Simulation summary

1. Mg2RhCu3 (space group R-3m, no. 166), (10-14) facet: DFT (r2SCAN) surface energy per unit area 1.48 J/m^2
2. Ca4Ga3Ge (space group Pmm2): DFT (r2SCAN) enthalpy of formation -0.61 eV atom⁻¹
3. Ca3Si4 (space group P6_3/m, no. 176), (10-10) facet: DFT (r2SCAN) (remark: may be polar) surface energy per unit area 0.98 J/m^2
4. Li3Ca2Ni3N3 (space group P2/m, no. 10), double counting: following, bands: r2scan, kelvin: 600: r²SCAN+DMFT at 600 K relative DMFT spectral weight of the magnetic ions at the poorer gap edge (taken as 0 for no gap or a gap set by a wide band) 0.00 %
5. LiSb3O4Cl2 (space group Amm2, no. 38), (1 0 0) facet: r²SCAN+rVV10 surface energy per unit area 0.66 J/m^2
6. yttrium oxide hydroxide (YO(OH)) (space group P2_1/m, no. 11): hybrid DFT (HSE06) theoretical energy band gap 5.78 eV
7. calcium sulphate (CaSO4) (space group Pnma, no. 62): the RPA on formation and cohesion (on r²SCAN's orbitals) RPA cohesive energy 4.69 eV atom⁻¹, E_f (RPA) -2.33 eV atom⁻¹ [observed: CaSO4 (Cmcm): cohesive energy = 2887.8 kJ/mol, or 4.9883 eV per atom (298.15 K, enthalpy of atomisation at 298 K); CaSO4 (anhydrite, insoluble, Cmcm): formation enthalpy = -342.76 kcal/mol]
8. bismuth indate (BiInO3) (space group Pna2_1, no. 33): hybrid DFT (HSE06) theoretical smallest direct gap 4.26 eV